With r2SCAN+rVV10, we obtain for LiIn₄P₃TeS (Imm2, No. 44) a shear modulus of 23 GPa and a Young's modulus (Y) of 61 GPa.